Calculated properties

| Formula | Symmetry | Functional | Remark | Result |
|---|---|---|---|---|
| SiGeO4 | I41/a | HSE06+D3(BJ) | - | formation energy per atom -2.1 eV per atom |
| Ti6In2O | P-3m1 | LDA | - | lowest zone-centre optic mode frequency (negative when imaginary) 75.88 cm^-1 |
| Ca2YAuO6 | Fm-3m | optPBE-vdW | doubtful | hole effective mass (harmonic mean over directions) 2.181 m_e |
| ScNb2Si | P4/mmm | PET-OMat-S (machine-learned potential) | - | formation energy per atom -0.3 eV per atom |